First-principles data

Q: What does RPBE give for S diffusion along the Σ19 (331)[1-10] symmetric tilt grain boundary in fcc Cu (remark: the same calculation in r2SCAN missed its lab check)?
A: The S_Cu–V_Cu pair migration barrier along [1$\bar{1}$0] is 0.42 eV, the S_Cu–V_Cu pair migration barrier along [11$\bar{6}$] is 0.49 eV, the activation energy for migration of the S interstitial or interstitialcy along [1$\bar{1}$0] is 0.39 eV and the activation energy for migration of the S interstitial or interstitialcy along [11$\bar{6}$] is 1.11 eV.